inverse spinel NiFe2O4 in Imma by DFT-HSE06 -> isotropic modulus of rigidity 79.0 GPa, Young's modulus (isotropic average) 209 GPa, orientation-averaged Poisson's ratio 0.326; vs measured: NiFe2O4 (Fd-3m): shear modulus = 73.4 GPa (polycrystal, 298 K), Young's modulus = 180 GPa, Poisson's ratio = 0.327 (polycrystal, 298 K)